fcc Cu Σ27(115)[1-10] symmetric tilt grain boundary with a solute Cl atom, solute concentration at the boundary of 1 atom/1.00 nm²; GGA-PBEsol (remark: the same calculation in r2SCAN missed its lab check); segregation energy from a substitutional site in bulk Cu (negative if bound) (most stable site) -0.45 eV